When Hg_Zn in Mg5Zn in R32 (site fraction 1/8) is calculated with GGA-PBEsol (remark: doubtful), the density of states within about 0.4 eV of the Fermi level is 0.333 states/eV per atom.
We ran HSE12s on S substituting for P (site 2 of 2) in Ta5As2P3 in P-6m2 (1 in 9) and found that its density of states within about 0.4 eV of the Fermi level is 0.147 states/eV per atom.